DFT results

formula	symmetry	functional	result
WMn2AlB4	Pmmm, orthorhombic	PBEsol	formation energy -0.41 eV/atom
CsHg	Pm-3m, cubic	HSE06	density of states within about 0.2 eV of the Fermi level 1.193 states/eV per atom; mean Fermi velocity 4.698 10⁵ m/s; shear modulus (Hill average) 2.74 GPa; Young's modulus (Hill average) 6.92 GPa; Poisson's ratio (Hill average) 0.262; longitudinal speed of sound in a polycrystal 1.262 km/s
Hf2Co2Pt	P4/mbm, tetragonal	r2SCAN	net magnetic moment 0.30 μB/atom
TiNb6Ga	Amm2	SCAN	calculated band gap 0.00 eV